DFT results

We ran r2SCAN on SrNaAs (P-62m, hexagonal) and found that its theoretical density is 3.80 g/cc, its energy relative to the most stable decomposition products is -74 meV per atom and its atomization energy per atom is 2.98 eV/atom.

When the (221) face of CsCl-type AuCs is calculated with r2SCAN, the E_surf is 0.22 J m-2.

We ran r²SCAN, from the Fermi surface on ordered Hf0.5Zr0.5N (P4/mmm, tetragonal) and found that its average unscreened plasma frequency is 9.03 eV.

We ran r²SCAN, for the best-conducting or the mean polarisation on Nb2KS4 (Imm2, orthorhombic) (wavelength: 1240, thickness: 10) and found that its first plasmon energy Ep (best-conducting or mean polarisation) is 0.90 eV and its interband onset energy (interband ε₂ = 1, best-conducting or average polarisation) is 2.14 eV.

We ran r2SCAN on FeMnZr (Amm2, orthorhombic) and found that its total magnetic moment per atom is 0.97 μB/atom.

We ran r²SCAN+rVV10, from the optical spectrum on BiSnHo (Cmcm, orthorhombic) and found that its free-carrier plasma energy is 5.56 eV.

When GaMg2AgTe4 (I-42m, tetragonal) is calculated with r²SCAN+rVV10, the theoretical density is 4.81 g/cc, the energy relative to the most stable decomposition products is 15 meV per atom and the atomization energy per atom is 3.13 eV/atom.

When CuTi2Si4 (Cmcm, orthorhombic) is calculated with phonons alone in r²SCAN, at 300 K, the electron MFP at 300 K is 9.0 nm.

We ran Boltzmann equation in the hybrid HSE06 on ordered Sc0.25Al0.75N (Cm, monoclinic) and found that its relative weight of the Wigner coherence term in κ_lat at 300 K (BTE with the HSE06 hybrid functional) is 0.15 %, its lattice thermal conductivity anisotropy ratio κ_max/κ_min at 300 K (BTE, HSE06) is 1.51, its LTC in the most thermally resistive direction at 300 K from the phonon Boltzmann equation at the HSE06 level is 71.05 W/m-K, its mode-averaged relative phonon linewidth ⟨Γ/ω⟩ (HSE06 + BTE, 300 K) is 0.32 % and its orientation-averaged phonon thermal conductivity at 300 K calculated with the HSE06 hybrid functional is 85.21 W/m-K.

We ran r²SCAN+rVV10 on the (010) surface of Ba2Pd2Sn (Immm) and found that its E_surf is 0.79 J m-2.

We ran r²SCAN+rVV10, quasi-harmonic to first order on LaLuAl4 (R-3m) and found that its isochoric temperature derivative of pressure at 300 K from r2SCAN is 2.66 MPa/K, its average Grüneisen parameter at 300 K from dispersion-corrected r2SCAN is 1.42 and its direction-averaged linear CTE at 300 K (r2SCAN+rVV10) is 11.24 ppm/K.

When anti-CdI2-type Ti2O is calculated with r2SCAN, the r2SCAN λ⟨ω²⟩ with spin-orbit correction where applied is 338 meV² and the logarithmically averaged phonon energy ħω_log is 33.2 meV.